r2SCAN+rVV10 predicts that AuGaSe2 (Cc) has a net magnetization of 0.00 μB per atom. r2SCAN gives CsLiZn3O4 (Cm) a net magnetization of 0.00 μB per atom. r2SCAN+rVV10 predicts that Pb7SiTe8 (No. 225) has a net magnetization of 0.00 μB per atom. HSE06 predicts that thortveitite-type In2Ge2O7 (C2/m) has a net magnetization of 0.00 μB per atom. r2SCAN predicts that AlCrSbO6 (P42nm) has a net magnetization of 0.00 μB per atom. r2SCAN gives Ta8CN7 (No. 225) a net magnetization of 0.00 μB per atom. r2SCAN gives SrAu3Ga4 (P4/mmm) a net magnetization of 0.00 μB per atom. r2SCAN gives aluminum(III) oxide (No. 148) a net magnetization of 0.00 μB per atom. r2SCAN+rVV10 predicts that CuMg2InSe4 (No. 8) has a net magnetization of 0.00 μB per atom. r2SCAN predicts that sodium monouranate (No. 56) has a net magnetization of 0.00 μB per atom. r2SCAN+U predicts that inverse trirutile Cr2WO6 (P42/mnm) has a net magnetization of 0.00 μB per atom. r2SCAN predicts that ScMn6Si6 (No. 191) has a net magnetization of 0.00 μB per atom. r2SCAN gives Ti3SnC (Pm-3m) a net magnetization of 0.00 μB per atom. r2SCAN gives NaH5P2O6 (No. 9) a net magnetization of 0.00 μB per atom. r2SCAN gives LaAu (No. 221) a net magnetization of 0.00 μB per atom. r2SCAN predicts that NaRhPb2 (No. 63) has a net magnetization of 0.00 μB per atom. r2SCAN+rVV10 predicts that CdZnSe2 (No. 115) has a net magnetization of 0.00 μB per atom. r2SCAN predicts that NaIrS2 (No. 166) has a net magnetization of 0.00 μB per atom. r2SCAN+rVV10 gives CdP2 (Pna21) a net magnetization of 0.00 μB per atom. r2SCAN+D4 gives BP4S3Br3 (No. 11) a net magnetization of 0.00 μB per atom. In the lab, CoMn2O4 (spinel) shows a saturation moment per atom of 0.014 μB (4 K). r2SCAN+U gives tetragonal spinel cobalt manganite (remark: the magnetic order is undecided) a net magnetization of 0.00 μB per atom. r2SCAN gives kotulskite (palladium monotelluride) a net magnetization of 0.00 μB per atom. r2SCAN gives Mn3CoGe4 (No. 146) a net magnetization of 1.05 μB per atom. PBEsol predicts that D03 Fe3Ga has a net magnetization of 1.47 μB per atom.